First-principles data

[r²SCAN+rVV10] GdMgZn2N16H32Cl8 (space group C2/m): bulk modulus B0 = 23 GPa
[r2SCAN] Sc2HfC2Br (space group P6_3/mmc): bulk modulus B0 = 122 GPa
[r2SCAN] Ta2PtC (space group P6_3/mmc): bulk modulus B0 = 270 GPa
[r2SCAN] 3R-CuInO2: bulk modulus B0 = 140 GPa
[r2SCAN] Al4TiO8 (space group C2/m): bulk modulus B0 = 186 GPa
[r²SCAN+U] Rb6MnW2O12 (space group C2/m): bulk modulus B0 = 29 GPa
[r2SCAN] TiTa3Si2 (space group Cmmm): bulk modulus B0 = 209 GPa
[r²SCAN+rVV10] Cs2NaAlAs2 (space group Ibam): bulk modulus B0 = 23 GPa
[r²SCAN+rVV10] Ba2NbO4 (space group I4/mmm): bulk modulus B0 = 129 GPa
[r2SCAN] Sr2Nb2SiO7 (space group Pca21): bulk modulus B0 = 112 GPa
[r²SCAN+rVV10] Bi6WO12 (space group R-3): bulk modulus B0 = 82 GPa
[r2SCAN] MnFeNiSi (space group F-43m): bulk modulus B0 = 218 GPa